DFT results

With r²SCAN, we obtain for the (100) face of tetragonal CuHfPd2 (space group No. 139) (7.9 Å thick) an electronic DOS in a window of about ±0.2 eV centered on the Fermi energy of 0.844 states/eV per atom.